Calculated properties

Calculations on an N atom (in N2, which has no bond to the surface; bonded to N; one of 2 alike) of reacted N2O (split into N2 (with no bond to the surface) and O (on Si)) on chlorine-passivated Si(100)-2×1 surface with a single Cl on every dimer atom (coverage 0.85 per nm²) with r²SCAN+rVV10 (remark: other products may be lower) yield a bond length d(N-N) of 1.09 Å and a height along the surface normal, measured from the adsorbate-free slab's topmost heavy atom of 2.0 Å.
Calculations on the point defect N_i in gallium nitride (charge 0, Cs symmetry) with HSE06 at r²SCAN's lattice yield a N-N bond distance at the defect site of 1.341 Å.
Calculations on N on O's site next to N on O's site in Si2N2O (Cmc21) (charge +2, C1 but nearly Cs symmetry) with r²SCAN yield a N-N bond distance at the defect site of 1.264 Å and a total spin moment m_spin of 0 Bohr magnetons.